First-principles data

a-GaZnO (Ga:Zn = 2:1), Zn atom (bonded to 4 O; 2.34 Å from the defect) at interstitial H (charge -1; as a hydroxyl; nearest metals Zn at 2.3 Å, Ga at 2.4 Å, Ga at 2.5 Å, Ga at 2.7 Å and Ga at 2.8 Å) by HSE06 on r²SCAN geometries (remark: such values missed their lab check; a learned potential made the glass; metals trap two of the electrons; includes a lasting rearrangement of the glass) => ⁶⁷Zn quadrupole coupling constant (C_Q) -17.2 MHz